{"compound": "MnVS₃", "space_group": "P1̄", "system": "wavelength: 633, thickness: 10", "method": "DFT (r2SCAN)", "remark": "only rough, in a semimetal", "intermediate principal plasma energy normalized to the largest": 0.65}
{"compound": "LiSrBi", "space_group": "Pnma", "system": "carriers: both", "method": "hybrid DFT (HSE06)", "minimum vertical separation between the two lowest conduction bands near the CBM (HSE06, up to 5 eV) [eV]": 0.00, "smallest principal hole effective mass (HSE06) [m0]": 0.11, "HSE06 hole effective mass along the heaviest direction [m0]": 0.43, "assured valence-band density of states effective mass at the HSE06 level [m0]": 0.20, "N_v*K* for holes (HSE06)": 1.0, "assured valence-band Fermi surface complexity factor N_v*K* from HSE06": 1.0}
{"compound": "NaAcS₂", "space_group": "I4₁/amd", "method": "hybrid DFT (HSE06)", "calculated lowest direct bandgap [eV]": 3.72}
{"compound": "ordered Hf₀.₅Zr₀.₅O₂", "space_group": "P4̄m2", "method": "hybrid DFT (HSE06)", "calculated band gap E_g [eV]": 5.96}